Simulation summary

r2SCAN+U run on BaNiTeO6 in #149, T = 600 K finished: lattice thermal conductivity κL in the a direction = 5.2 W/m-K, phonon thermal conductivity along b = 5.2 W/m-K, phonon thermal conductivity parallel to c = 2.5 W/m-K
r2SCAN+U run on NiTiTeO6 in #163, T = 300 K finished: lattice component of thermal conductivity (κl) = 7.7 W/m-K, κ_lat without phonon-isotope scattering = 7.8 W/m-K, phonon thermal conductivity κph in grains of size 100 nm = 5.0 W/m-K, lattice component of thermal diffusivity = 2.8 mm²/s, volumetric heat capacity at constant volume = 2.75 MJ/(m³ K), heat-capacity-weighted anharmonic phonon linewidth as a percentage of frequency = 1.8
DFT-r2SCAN run on ZnPdPt2O6 in #65, T = 300 K finished: lattice thermal conductivity κL in the a direction = 19 W/m-K, phonon thermal conductivity along b = 14 W/m-K, phonon thermal conductivity parallel to c = 29 W/m-K
r2SCAN+rVV10 run on fibrous red P in P-1, at 600 K finished: lattice component of thermal conductivity (κl) = 3.0 W/m-K, κ_lat without phonon-isotope scattering = 3.0 W/m-K, phonon thermal conductivity κph in grains of size 100 nm = 2.4 W/m-K, lattice component of thermal diffusivity = 1.7 mm²/s, volumetric heat capacity at constant volume = 1.78 MJ/(m³ K), heat-capacity-weighted anharmonic phonon linewidth as a percentage of frequency = 2.4
r2SCAN+rVV10 run on Ca5As4 in Cmce, at 300 K finished: lattice component of thermal conductivity (κl) = 1.9 W/m-K, κ_lat without phonon-isotope scattering = 1.9 W/m-K, phonon thermal conductivity κph in grains of size 100 nm = 1.5 W/m-K, lattice component of thermal diffusivity = 1.2 mm²/s, volumetric heat capacity at constant volume = 1.58 MJ/(m³ K), heat-capacity-weighted anharmonic phonon linewidth as a percentage of frequency = 2.2
r2SCAN+rVV10 run on BaDyCuTe3 in #63, T = 600 K finished: lattice thermal conductivity κL in the a direction = 1.2 W/m-K, phonon thermal conductivity along b = 0.52 W/m-K, phonon thermal conductivity parallel to c = 0.69 W/m-K
DFT-r2SCAN run on perovskite HoScO3, T = 300 K finished: lattice thermal conductivity κL in the a direction = 2.7 W/m-K, phonon thermal conductivity along b = 2.8 W/m-K, phonon thermal conductivity parallel to c = 2.7 W/m-K
DFT-r2SCAN run on scheelite-type ScVO4 in I41/a, at 600 K finished: lattice component of thermal conductivity (κl) = 3.3 W/m-K, κ_lat without phonon-isotope scattering = 3.3 W/m-K, phonon thermal conductivity κph in grains of size 100 nm = 3.1 W/m-K, lattice component of thermal diffusivity = 0.91 mm²/s, volumetric heat capacity at constant volume = 3.62 MJ/(m³ K), heat-capacity-weighted anharmonic phonon linewidth as a percentage of frequency = 5.3
DFT-r2SCAN run on W2N in #194, T = 600 K (remark: metallic, and in good metals electrons carry most of the heat; by r2SCAN, their part is 33 W/(m K) at 300 K; the lattice part leaves out scattering by electrons, so may be too high) finished: lattice thermal conductivity κL in the a direction = 74 W/m-K, phonon thermal conductivity along b = 74 W/m-K, phonon thermal conductivity parallel to c = 22 W/m-K
r2SCAN+rVV10 run on PbO in #31, T = 300 K finished: lattice component of thermal conductivity (κl) = 4.1 W/m-K, κ_lat without phonon-isotope scattering = 4.1 W/m-K, phonon thermal conductivity κph in grains of size 100 nm = 3.3 W/m-K, lattice component of thermal diffusivity = 2.1 mm²/s, volumetric heat capacity at constant volume = 1.98 MJ/(m³ K), heat-capacity-weighted anharmonic phonon linewidth as a percentage of frequency = 6.0; vs observed: PbO (phase not stated): thermal conductivity 2.77 W/(m K) (ceramic, 311 K, bulk density 7.98 g/cm3, not fully dense)
r2SCAN+rVV10 run on In2TeSe4 in I4/m, at 300 K finished: lattice thermal conductivity κL in the a direction = 2.9 W/m-K, phonon thermal conductivity along b = 2.9 W/m-K, phonon thermal conductivity parallel to c = 4.0 W/m-K
r2SCAN+U run on BaEr2NiO5 in Immm, at 300 K finished: lattice thermal conductivity κL in the a direction = 4.0 W/m-K, phonon thermal conductivity along b = 3.8 W/m-K, phonon thermal conductivity parallel to c = 2.9 W/m-K